[RPBE ΔSCF on r2SCAN+rVV10 geometries] Ru(0001)-(2×2) with 0.25 ML of O in hcp sites, surface Ru atom (bonded to O and 9 Ru, and to 2 C and W of the adsorbate; 0.9 Å below the adsorbate-free surface's top heavy atom) beside reacted W(CO)6 (split into C5O5W (on Ru) and CO (on Ru)), 0.99 nm⁻² coverage (remark: its lab check passed, but had no case like this; other products may be lower): Ru 3d5/2 core-level binding energy relative to E_F (calibrated against one experimental peak) = 280.13 eV, ruthenium 3d5/2 core-electron binding energy shift (ΔCEBE) from the same level in the substrate = 0.13 eV